DFT results

Compound  Symmetry  System  Method  Heat of formation [eV per atom]  experimental value
omega-titanium  -  treated as non-magnetic  r2SCAN  0.00  -
intermetallic CaHgSn  P6₃mc, No. 186  -  r2SCAN+rVV10  -0.63  -
antiperovskite Ni₃CuN  -  -  r2SCAN  -0.02  -
Mn2CuB2  P4/mbm  -  r2SCAN  -0.21  -
ytterbium arsenide  Fm-3m, No. 225  -  r2SCAN  -1.40  formation enthalpy -61.8 kcal/mol (NaCl structure)
TiSn₂O₆ (titanium tin oxide)  Pbcn, No. 60  treated as non-magnetic  r2SCAN  -2.33  -
La₂SnSe (lanthanum tin selenide)  I4₁/amd, No. 141  -  r2SCAN+rVV10  -1.61  -
Sc₄C₃ (scandium carbide)  I-43d, No. 220  -  r2SCAN+rVV10  -0.67  -
sodium telluride  Fm-3m, No. 225  -  r2SCAN+rVV10  -1.10  formation enthalpy -343.2 kJ/mol
Li₂Mn₄N₃ (lithium manganese nitride)  P2₁/c, No. 14  -  r2SCAN  -0.52  -
CdBeS₂ (cadmium beryllium sulfide)  I-42d, No. 122  -  r2SCAN+rVV10  -0.98  -
Mg₂ZnS₃ (magnesium zinc sulfide)  Cc, No. 9  -  r2SCAN  -1.41  -
SbO₂(OH)  P2₁/c, No. 14  -  r2SCAN  -1.29  -
intermetallic Mg₁₄AlSn  P-6m2, No. 187  -  r2SCAN  -0.01  -
HfCoGe₂ (hafnium cobalt germanide)  Pbam, No. 55  -  r2SCAN  -0.44  -
Li₅Fe₇O₁₂ (lithium iron oxide)  P2/m, No. 10  -  r2SCAN+U  -1.84  -
Na3Ca3AlAs4  P63mc  -  r2SCAN+rVV10  -1.04  -
CaIr₃B₂ (calcium iridium boride)  P6/mmm, No. 191  -  r2SCAN  -0.65  -
intermetallic YFe₃Al₉  C2/m, No. 12  -  r2SCAN  -0.34  -
cubic cesium lead bromide  Pm-3m, No. 221  -  r2SCAN  -1.48  -
LuRuGe  P-62m  -  r2SCAN  -0.79  -
CoNiSi₄ (cobalt nickel silicide)  R-3m, No. 166  -  r2SCAN  -0.42  -
intermetallic Sc₄Fe₃Ga₁₆  P4/mmm, No. 123  -  r2SCAN  -0.39  -
intermetallic TiCoPt  Cmcm, No. 63  -  r2SCAN  -0.61  -
Zr₂CuSb₃ (zirconium copper antimonide)  P-4m2, No. 115  -  HSEsol  -0.60  -
KCaCuMg₂V₃O₁₂  C2/c, No. 15  -  r2SCAN+U  -2.56  -
Ru4Ir5  R-3m  -  r2SCAN  -0.01  -
WC-type vanadium nitride  -  -  PBEsol  -1.38  VN (B1, Fm-3m): formation enthalpy -217.3 kJ/mol, or -1.126 eV/atom
intermetallic Y₃Au  Pnma, No. 62  -  r2SCAN  -0.51  -
hexahydroborite (Ca[B(OH)₄]₂·2H₂O)  -  -  r2SCAN+rVV10  -1.61  -
Ag2HgTeBr2  Cmc21  -  r2SCAN  -0.37  -
ZrV₃O₉ (zirconium vanadium oxide)  Cc, No. 9  -  r2SCAN+U  -2.67  -